First-principles data

With AM05, we obtain for Ti₂NbGe₆ (titanium niobium germanide) in #21 a theoretical Eg of 0.0 eV. With MGGAC, we obtain for B2S3 in Cmc21 (+1% uniaxial strain along [100]) a theoretical Eg of 3.0 eV. Measurements on unstrained B2S3 (phase not stated) find a band gap of 3.7 eV. Calculations on As₂Ga₃P in #25 with DFT-HSE06 yield a theoretical Eg of 1.8 eV. With DFT-PBEsol, we obtain for Sc2ZnAl3 in R-3m (-0.75% biaxial strain in the (0001) plane) a theoretical Eg of 0.0 eV.